Computed values

When an O atom (bonded to 2 In and 1 Zn; 1.84 Å from the defect) at interstitial H (charge +1; as a hydroxyl; nearest metals Zn at 2.3 Å, Ga at 2.5 Å, Ga at 2.6 Å, In at 2.6 Å and In at 2.9 Å) in amorphous In-Ga-Zn-O (In:Ga:Zn = 2:1:3) is calculated with r2SCAN (remark: not checked against measurements; a learned potential made the glass; without the cell's charged background, about 0.2 eV higher per unit of positive charge; with the core hole its sign may differ), the O 1s binding energy shift in the initial-state approximation, relative to the O mean in the pristine film is -0.03 eV and the initial-state chemical shift of the O 1s XPS binding energy from the same atom's defect-free value is 0.31 eV.
When a Ti-on-Si substitution complexed with O at an interstitial site in 4H-carborundum [P6_3mc] (4H polytype, charge +1, spin 1/2, on the quasi-cubic site of Si, about Cs symmetry, nucleus: C with 3 Si at 1.86 to 1.89 Å and 1 Ti at 2.01 Å, 3.03 Å from the atom with the most spin) is calculated with DD-PBE0 on HSE06 geometries, the isotropic ¹³C hyperfine coupling constant is 2.16 MHz, the anisotropic ¹³C HFC A_aniso (A∥ = A_iso + 2A_aniso) is 4.43 MHz and the ∫(ρ↑ − ρ↓) dV over the atom's Voronoi cell is 0.033 electrons.